First-principles data

lone Al atom adsorbed on Cu(100) with both in-plane lattice constants expanded by 3% by r2SCAN+rVV10 => nearest-neighbor Cu distance at the saddle point of the minimum-barrier hop 2.34 angstrom, Δz from the clean surface's topmost atom, at the saddle point of the hop with the lowest activation energy 1.87 angstrom, atoms-in-molecules (AIM) charge at the saddle point of the minimum-barrier hop 0.78 e, abs(m_s) of the adatom from Hirshfeld partitioning, saddle point of the lowest-barrier hop 0.00 μ_B